Simulation summary

Task: estimate the r2SCAN result for ScCuBa2O4 (space group P4/mmm, no. 123).
Answer: density 5.47 g/cm³, energy above competing phases -41 meV/atom and cohesive energy 5.72 eV/atom

Task: estimate the r2SCAN result for PdMgGd (space group P-62m, no. 189).
Answer: bulk modulus 73 GPa

Task: estimate the r2SCAN result for ZnBeGe2N4 (space group Pc).
Answer: shear modulus 125.6 GPa and Young's modulus 310 GPa

Q: What does r2SCAN give for a (102)-oriented InSr3P3 surface (space group Pnma, no. 62) (remark: perhaps lowered by a distortion)?
A: The surface energy is 0.67 J/m².